formula	theory	bond dissociation enthalpy at 298 K [kJ/mol]
gas-phase reaction Mo(NtBu)2I2 → Mo(NtBu)2I + I	r2SCAN-D4//PBE0-D3(BJ)	292.3